DFT results

Within r²SCAN, Ba4Al3Si5 (P-6m2) is found to have a volume-specific absorption cross-section σ$_{abs}$/V of a small sphere in H₂O (400–700 nm) of 13 μm²/μm³ and a volume-specific absorption cross-section σ$_{abs}$/V of a small sphere in H₂O (700–1350 nm) of 10 μm²/μm³.